Simulation summary

CuAl3(11-20) slab (space group R-3m, #166), 7.0 Å thick film by DFT (PBEsol) -> D(E) averaged from about 0.2 eV below to about 0.2 eV above E_F 0.364 states/eV per atom
KNaZnSe2 (space group C2/c, #15) by PET-OMat-S (machine-learned potential) -> min. optical phonon freq. at Γ (imag. as negative) 45.29 1/cm
Pt5SnSb (space group P4/mmm, #123), Pb dopant on a Sb site (Pb(Sb)), on 1 of 4 sublattice sites by r2SCAN-L -> substitution energy 0.66 eV
BaTaRhO6(11-20) slab (space group P312, #149), 7.9 Å thick film by HISS -> ionization energy 7.54 eV
MgSc2Pd4Sn (space group R-3m, #166), neutral Sc antisite on the Pd site (Sc(Pd)) (next to 3 Mg, 6 Pd, 4 Sc and 1 Sn), 32-atom simulation cell, with respect to the elemental phases by HSE06 hybrid DFT (remark: doubtful: it includes the strain energy of another functional's geometry) -> formation enthalpy 2.19 eV
NbMoS3Se (space group P1, #1), I dopant on a Se site (I(Se)), on 1 of 6 sublattice sites by r2SCAN meta-GGA -> D(E) averaged from about 0.4 eV below to about 0.4 eV above E_F 0.459 states/eV per atom
magnesium orthosilicate(001) slab (space group Fddd, #70), 13.5 Å thick film by r2SCAN meta-GGA -> E_vac − E_CBM 2.98 eV
RbLiGeF6 (space group P312), (11-20) surface, 10.4 Å film by HISS+SOC (remark: doubtful: it includes the strain energy of another functional's geometry) -> surface energy per unit area 0.62 J m-2
L21 TiPd2In(110) slab, 9.0 Å thick film by optB88-vdW -> WF 4.44 eV
HfTaNb6 (space group Amm2), Mn substituting for Ta, 16.7% Mn by r2SCAN+rVV10 -> D(E) averaged from about 0.4 eV below to about 0.4 eV above E_F 1.279 states/eV per atom
YPd5Al2(100) slab (space group I4/mmm, #139), 8.2 Å thick film by HSE06 hybrid DFT (remark: doubtful) -> D(E) averaged from about 0.2 eV below to about 0.2 eV above E_F 0.335 states/eV per atom
Zr2Co2Al (space group P4/mbm), (100) surface, 10.3 Å film by SOGGA -> D(E) averaged from about 0.2 eV below to about 0.2 eV above E_F 0.847 states/eV per atom